Calculated properties

OPScSr (Pmc2_1), neutral O_i center, pure-element reservoirs, 32-atom supercell by rev-vdW-DF2 (remark: doubtful: it includes the strain energy of another functional's geometry) → formation energy -2.9 eV
InKSe(100) (Cmcm), slab thickness = 12.1 Å by DFT-PBEsol → computed band gap 0.0 eV
T2-phase B2GeTa5, Al_B center, 25% Al doping by DFT-HSE06 → density of states within about 0.4 eV of the Fermi level 0.285 states/eV per atom
Cr2N4NbW4Zr (I4mm) by DFT-r2SCAN → density of states within about 0.4 eV of the Fermi level 0.340 states/eV per atom, energy of mixing from NbW2CrN2 and ZrW2CrN2 in the P4mm structure 0.599 meV/atom
ScRu2Ga2 (P4/mbm), neutral Sc-on-Ga antisite, 30-atom cell, from the pure elements by DFT-HSE06 (remark: doubtful: it includes the strain energy of another functional's geometry) → formation energy 0.6 eV
Hf2NiSi2(100) (P4/mbm), slab thickness = 6.1 Å by DFT-r2SCAN → electron affinity 3.8 eV
Pu4SSe3 (Pm-3m) by DFT-r2SCAN → magnetic moment 2.9 μB/atom
AlCu6Mg (P-6m2), Zn_Al center, 1 out of 6 by DFT-PBEsol → substitution energy 0.6 eV
Cu2Ti(100) (Cmcm), slab thickness = 11.8 Å by EAM (force field) → surface energy 1.6 J/m2
Cu21SiGe2 (Immm) by vdW-DF2 → computed band gap 0.0 eV
Pt4NiAg (P4/mmm), (110) surface, 3.9 Å film by BEEF-vdW (remark: doubtful: it includes the strain energy of another functional's geometry) → surface energy 1.7 J/m2
Ru5Pt3 (Cmm2), neutral Pt-on-Ru antisite (next to 6 Pt and 6 Ru), 32-atom cell, Ru-rich by DFT-r2SCAN → formation energy 0.2 eV